DFT results

Co5Cu2Al7 in P4/mmm, Zn substituting for Al (site 1 of 4), 14.3% Zn; r²SCAN; lattice constant a 2.813 Å; lattice constant c 20.70 Å; mean distance from the doped site to its 13 nearest neighbours 2.631 Å; change in volume per atom -0.097 %
In2B2As3Sb in P1; r²SCAN+D3(BJ); density of states within about 0.4 eV of the Fermi level 0.148 states/eV per atom
(010)-oriented MnB4 surface in Pnnm, 13.3 Å thin film; PBEsol; density of states within about 0.2 eV of the Fermi level 0.309 states/eV per atom; spin polarisation near the Fermi level 17.01 %; largest spin moment on one atom 0.542 μB
(110)-oriented Fr2NaFeCl6 surface in Fm-3m, 7.3 Å thin film; r²SCAN; computed band gap 1.7 eV